When Sb on C's site in 4H-SiC in P63mc (4H polytype, hexagonal (h) C site, charge +1) is calculated with PBEsol (partly with r²SCAN force constants) + T-matrix (remark: not checked against measurements; the defect's scattering is probably a little low; a weak resonance can come from the cell's size; from a small supercell, whose images affect the defect strongly), the resonance frequency for phonon scattering is 3.8 THz.